crystal & space group & system & functional & remark & result \\
\hline
ZnCu$_2$GeTe$_4$ & Ama2 & +1.5% uniaxial strain along [010] & r²SCAN & - & elastic strain energy 1.280 meV per atom; uniaxial stress (tension positive) 1.028 GPa \\
BaAs & P6$_3$/mmc & - & SCAN & doubtful: it includes the strain energy of another functional's geometry & E$_f$ -1.16 eV per atom \\